{"compound": "ZrHfS", "space_group": "C2/m, No. 12", "method": "r2SCAN", "DOS at EF with SOC [per eV per atom]": 0.28, "atomisation energy per atom including spin-orbit effects [eV/atom]": 6.04}
{"compound": "In2Ba2O5", "space_group": "Pmm2, No. 25", "method": "r2SCAN", "DOS effective mass md* of the conduction band [mₑ]": 0.28, "conduction band effective density of states Nc at room temperature [per cm³]": 3.7e+18, "energy difference between the first and second conduction bands [eV]": 2.70, "effective mass of holes [mₑ]": 0.69, "hole DOS effective mass [mₑ]": 1.7, "300 K effective density of valence-band states NV [per cm³]": 5.6e+19}
{"compound": "ReSrO4F", "space_group": "C2/m, No. 12", "method": "r2SCAN", "formation energy per atom [eV/atom]": -2.55}
{"compound": "PdCaSb", "space_group": "Pnma, No. 62", "method": "r2SCAN", "nearest-neighbour Pd–Sb distance [Å]": 2.70, "nearest-neighbour Ca–Pd distance [Å]": 3.17}
{"compound": "Na5NbS4Cl2", "space_group": "Amm2", "method": "HSE06", "calculated energy band gap [eV]": 3.20}
{"compound": "C4H6CuO5", "space_group": "Pmn21", "method": "r2SCAN+rVV10", "saturation magnetic polarisation Js [T]": 0.084}
{"compound": "AlNiTe", "space_group": "R3m, No. 160", "method": "r2SCAN+rVV10", "compression modulus [GPa]": 49}
{"compound": "Nb6ScCl18", "space_group": "R-3, No. 148", "method": "r2SCAN+rVV10", "avg. Bader charge (Sc) [e]": 2.03, "avg. Bader charge (Nb) [e]": 1.46, "avg. Bader charge (Cl) [e]": -0.60}
{"compound": "Zn3Cu2Ti", "space_group": "P4/mmm, No. 123", "method": "r2SCAN", "DOS at the Fermi level [per eV per atom]": 0.32}
{"compound": "ZnAgBaF6", "space_group": "C2, No. 5", "method": "r2SCAN", "formation energy per atom [eV/atom]": -2.66}
{"compound": "Au2Ag9Pd", "space_group": "P4/mmm, No. 123", "method": "r2SCAN", "average volume per atom [A^3/atom]": 17.1}
{"compound": "Ni8As2P", "space_group": "C2/m", "method": "r2SCAN", "interband contribution to ε2 at 0.5 eV": 78, "interband contribution to ε2 at 0.75 eV": 42, "interband contribution to ε2 at 1 eV": 36, "interband contribution to ε2 at 1.25 eV": 34, "interband contribution to ε2 at 1.5 eV": 29, "interband contribution to ε2 at 2 eV": 18}
{"compound": "Al2Mn2Ca4O11", "space_group": "Fmmm, No. 69", "method": "r2SCAN+U", "rate of change of the band gap with pressure [meV/GPa]": 9.7, "calculated band gap volume deformation potential [eV]": -1.60, "calculated dE_g^dir/d ln V [eV]": -1.60, "d ln μ/d ln V of the magnetic moment μ": 0.49, "bulk modulus −V(∂P/∂V) [GPa]": 165}
{"compound": "Al8Rh2Co", "space_group": "Immm, No. 71", "method": "r2SCAN", "interband contribution to ε2 at 3 eV": 20, "interband contribution to ε2 at 5 eV": 11}
{"compound": "Pd6AuAl2", "space_group": "C2/m", "method": "r2SCAN", "n(Pd 4d) per atom summed over filled states": 9.4, "mean energy of the filled palladium 4d states measured from the Fermi level [eV]": -2.91, "n(Au 5d) per atom summed over filled states": 9.7, "mean energy of the filled gold 5d states measured from the Fermi level [eV]": -4.71, "n(Al 3p) per atom summed over filled states": 2.0, "mean energy of the filled aluminum 3p states measured from the Fermi level [eV]": -3.99}
{"compound": "In5CrCa", "space_group": "P4/mmm, No. 123", "method": "r2SCAN", "Cr NQCC (absolute value) [MHz]": 2.42, "highest zero-field quadrupole resonance frequency of the Cr nuclei [MHz]": 1.21}